First-principles data

* orthorhombic Ba1 F6 Pd1 Sr1 (Aea2): r²SCAN gap slope with pressure 8.8 meV/GPa, calculated gap slope with log volume -0.57 eV, calculated least direct gap slope with log volume -0.44 eV, hydrostatic bulk modulus 64.9 GPa
* trigonal lithium potassium sulfate (P31c): r²SCAN gap slope with pressure 85.9 meV/GPa, calculated gap slope with log volume -3.39 eV, calculated least direct gap slope with log volume -3.39 eV, hydrostatic bulk modulus 39.5 GPa
* triclinic C$_{18}$H$_{18}$N$_{2}$ (P$\bar{1}$): r²SCAN+rVV10 gap slope with pressure -139 meV/GPa, calculated gap slope with log volume 1.62 eV, calculated least direct gap slope with log volume 1.51 eV, hydrostatic bulk modulus 11.7 GPa
* monoclinic Ca2 Ge1 Mn1 O6 (P2$_{1}$/c): r²SCAN+U gap slope with pressure 31.5 meV/GPa, calculated gap slope with log volume -6.13 eV, calculated least direct gap slope with log volume -6.06 eV, log moment slope with log volume 0.56, hydrostatic bulk modulus 194 GPa